a mean-field microkinetic model on optB88-vdW//rev-vdW-DF2 (worse than guessing on published processes) gives two-step (AB) thermal ALD of Rh on single-crystal Rh(111), A = Rh(CH<sub>2</sub>CHCH<sub>2</sub>)(CO)<sub>2</sub>, B = N<sub>2</sub>O (doses: 10 Pa for 2 s then 100 Pa for 10 s, with 5 s purges) (remark: this model missed its lab check; the model has no sink for the precursor's carbon, so any that stays limits growth; self-limited growth, with solid C favoured) a net Rh growth per cycle (200 °C) of 1.4 atoms/nm².